Computed values

At the HSE06 level, a near-interfacial C DB (three back bonds to Si) with added Br in a stack of SiO2 on {0001}-oriented 4H-SiC (1.0 Å into the 4H-SiC from interface 2, the C face, (000-1), of 4H-SiC against SiO2) (remark: one site in one model; the site was built around H, so may be tight; a lower structure may be missing; not checked against measurements) shows a passivation energy (negative if exothermic) relative to molecular Br2, for EF at the 4H-SiC mid-gap of 0.58 eV and a ΔE_pass for HBr → 1/2 H2 passivation (exothermic < 0), EF at midgap of 4H-SiC of 1.12 eV.